Calculated properties

With r²SCAN, we obtain for Si-site Nb (Nb_Si) in low quartz (silicon(IV) oxide) (net spin 0 μB at charge +1 and 1 μB at charge 0) (remark: such energies were too low in their lab check) a vertical transition energy for radiative electron capture, initial charge state +1 of 1.25 eV, a vertical photoionization energy for electron emission from charge state 0 of 4.17 eV, a vertical emission energy for recombination of a valence band hole with the defect in charge state 0 of 2.44 eV and a Franck-Condon photoionization energy for hole release from charge +1 of 5.36 eV.
Calculations on the reaction Al(CH3CH(CH2)CH3)2(CH3O)* → Al(CH3CH(CH2)CH3)(CH3O)* + CH3CH(CH2)CH3* on Al-terminated Al3Ta(110) with optB88-vdW//rev-vdW-DF2 (remark: this method puts whole depositions too far uphill; a bond is so stretched that an adsorbate may be little more than its pieces) yield a reaction energy for separately adsorbed reactants and products of 0.21 eV.
With scalar-relativistic CCSD(T), we obtain for a single gas-phase pair of neutral Ge and Tl atoms (lowest electronic state found, relative to the separate atoms) (remark: not checked against measurements) an interatomic potential energy U(r) at r = 0.8 Å of 566.1 eV, an interatomic potential energy U(r) at r = 0.9 Å of 350.4 eV and an interatomic potential energy U(r) at r = 1 Å of 218.7 eV.
With ωB97M-V//ωB97X-D3(BJ), we obtain for the gas-phase dissociation WO2Et2⁺ (rearranged) → WO2Et + C2H5⁺ (remark: not checked against measurements) a dissociation energy at 0 K of 1.69 eV.
Calculations on tetragonal (P42/nmc) ZrO2 (clamped to the polar phase's (101) plane at -3% biaxial strain, in its own lowest orientation) with r²SCAN (remark: not checked against measurements) yield an average ion-clamped dielectric constant ε_∞ of 5.05.
With rev-vdW-DF2, we obtain for Ru(0001) with adsorbed BH3 (remark: this method missed its lab check on binding energies) a Gibbs adsorption energy within the harmonic approximation at 200 °C and 10 Pa of -1.82 eV, a Gibbs adsorption energy within the harmonic approximation at 300 °C and 10 Pa of -1.57 eV and a Gibbs adsorption energy within the harmonic approximation at 400 °C and 10 Pa of -1.32 eV.
Calculations on Zn substituting for Al at the Σ5 (310)[001] symmetric tilt grain boundary in CsCl-type RuAl (most stable site, one solute atom per 0.84 nm²) with r²SCAN yield a smallest Zn-Al spacing around the Zn solute of 2.53 angstrom, a smallest Zn-Ru spacing around the Zn solute of 2.54 angstrom, a net Bader charge of the Zn solute of 0.11 e and a V_Voronoi of the Zn solute of 15.4 Å³.
With binary-encounter-Bethe (BEB) theory on Hartree-Fock orbitals with an ωB97M-V threshold, we obtain for gaseous BCl2(NEtMe) (name: dichloro(ethylmethylamino)borane) (remark: not checked against measurements) a total ionization cross section at an incident electron energy of 10 eV of 0.0734 Å², a total ionization cross section at an incident electron energy of 12 eV of 0.359 Å², a total ionization cross section at an incident electron energy of 15 eV of 1.70 Å², a total ionization cross section at an incident electron energy of 20 eV of 5.51 Å², a total ionization cross section at an incident electron energy of 30 eV of 11.3 Å² and a total ionization cross section at an incident electron energy of 50 eV of 16.3 Å².
Calculations on HfO2:Ce (Pca2₁, Ce on 12.5% of cation sites) ((001) film at +2% biaxial strain, one quasi-random Hf28Ce4O64 cell) with LDA (remark: not checked against measurements) yield an a-axis length of 5.322 angstrom, a lattice constant b of 5.133 angstrom and a c lattice parameter of 4.990 angstrom.
Calculations on the gas-phase dissociative electron attachment e⁻ + TaClBr2 → TaClBr + Br⁻ with CCSD(T)//ωB97X-D3(BJ) (remark: not checked against measurements; a ground state's spin is unsure) yield a 0 K thermochemical limit for the reaction of 0.73 eV.
Calculations on Ag substituted at the Ta position in non-crystalline Ta40W35Si25 (mean over sites) with r²SCAN (remark: a learned potential made the glass) yield a Bader charge on the Ag atom of -0.45 e, a Bader volume of Ag of 16.3 Å³, a magnetic moment of Ag of 0.0 μ_B and a nearest-neighbour distance from Ag of 2.52 angstrom.
With LDA on PBEsol geometries, we obtain for Al8Mo3 (amorphous) (melt-quenched) (remark: a learned potential made the glass) a DOS at E_F of 0.45 states/(eV atom) and an energy above the C2/m crystal of 0.276 eV/atom.
Calculations on W(110) with adsorbed CCCH2CHO with r2SCAN+rVV10//rev-vdW-DF2 (remark: the same calculation in rev-vdW-DF2 missed its lab check) yield a formation energy taking CH4(g), H2O(g) and H2(g) as reference states of 2.42 eV.
With r2SCAN+rVV10 with PBEsol's Born charges and ε∞, we obtain for rutile TiO2 with 2 Bi_Ti and 1 V_O per 8-f.u. cell (lowest arrangement found, stress-free, space group Cm, the ideal rutile cell's axes a ≤ b, single domain at 0 K and fixed strain) (remark: this method missed its lab check; the cell is polar, so this may be a frozen ferroelectric's response; undoped rutile TiO2 comes out much too soft) a lowest principal value of the static dielectric constant κ of 20.6, an intermediate principal component of the diagonalized static dielectric tensor of 40.0 and a largest principal static dielectric constant of 43.5.
With r²SCAN, we obtain for an O atom (neighbours Ga at 1.88 Å (which has 5 O), Zn at 1.98 Å (4 O), In at 2.22 Å (4 O), In at 2.49 Å (6 O); 3.49 Å from the defect) at an O vacancy (charge +1; the missing O was bonded to 4 In; nearest metals In at 2.2 Å, In at 2.2 Å, In at 2.3 Å, In at 2.3 Å and Ga at 3.8 Å) in amorphous In-Ga-Zn oxide (In:Ga:Zn = 3:1:1) (remark: not checked against measurements; a learned potential made the glass; it may ionize in a larger cell; this form is never the stable one in HSE06) a ¹⁷O isotropic hfcc of -32.5 MHz, a smallest-magnitude principal value of the ¹⁷O hyperfine tensor of -24.8 MHz, an intermediate-magnitude ¹⁷O A-tensor principal component of -24.8 MHz and a largest-magnitude principal value of the ¹⁷O hyperfine tensor of -47.8 MHz.
With HSE06 ΔSCF on r2SCAN+rVV10 geometries, we obtain for a Ru atom (bonded to 7 C) of intact adsorbed tricarbonyl(2,3-dimethylbutadiene)ruthenium on (-111)-oriented monoclinic HfO2 after surface hydroxylation (2.3 × 10¹⁴ terminal and 2.3 × 10¹⁴ bridging OH groups/cm²) (coverage 0.76 per nm²) (remark: its lab check passed, but had no case like this; its calibration, in a metal, may not carry over; less sure for a transition metal in a compound) a Ru 3d5/2 binding energy (referenced to the vacuum level of the adsorbate-free surface, calibrated to one measured line) of 287.33 eV.